First-principles data

At the HSE06 level, GaAg₂SrGe (No. 107) shows a lowest ω_opt(Γ) (< 0 if imaginary) of 51.58 cm⁻¹.